| crystal | functional | remark | result |
|---|---|---|---|
| amorphous 23.8Al2O3·46.2SnO2·18.5In2O3·11.5Ga2O3 | r2SCAN+rVV10 | a learned potential made the glass | mass density ρm 5.579 g/cm3; Young's modulus (Y) 123 GPa; average cation coordination number 5.21; mean bond length 1.992 Å; formation energy E_f -2.22 eV/atom |
| a-(La2O3)0.724(ZrO2)0.276 | r2SCAN+rVV10 | a learned potential made the glass | mass density ρm 6.162 g/cm3; Young's modulus (Y) 89.2 GPa; average cation coordination number 6.46; mean bond length 2.416 Å; formation energy E_f -3.68 eV/atom |
| amorphous Co73B27 alloy | r²SCAN | a learned potential made the glass | mass density ρm 8.171 g/cm3; mean coordination number (MCN) 12.0; mean bond length 2.367 Å; formation energy E_f 0.00876 eV/atom |
| a-B0.67Si0.33O1.09N0.383 | r2SCAN with HSE06's shift | a learned potential made the glass | computed Tauc gap energy ET 5.18 eV; refractive index at 633 nm 1.567 |
| amorphous Ge48Se38Te14 | r2SCAN with HSE06's shift | a learned potential made the glass; this method failed a lab check: Tauc gap, between like materials | computed Tauc gap energy ET 0.847 eV |
| amorphous Si71Y29 oxide | r2SCAN+rVV10 | a learned potential made the glass | mass density ρm 3.179 g/cm3; Young's modulus (Y) 79.6 GPa; average cation coordination number 4.68; mean bond length 1.894 Å; formation energy E_f -3.21 eV/atom |
| a-Ge40Sb29Se31 | r2SCAN with HSE06's shift | a learned potential made the glass; this method failed a lab check: Tauc gap, between like materials | computed Tauc gap energy ET 0.440 eV |
| amorphous Fe56Co20Zr13B11 alloy | r²SCAN | a learned potential made the glass | mass density ρm 7.514 g/cm3; mean bond length 2.594 Å; formation energy E_f 0.00597 eV/atom |